| Compound | Symmetry | Theory | Relative energy of the half-Heusler phase [meV atom⁻¹] |
|---|---|---|---|
| ZrLiAs | P4/nmm | DFT-r2SCAN | 352 |
| BeRbAs | P6_3/mmc | r2SCAN+rVV10 | 881 |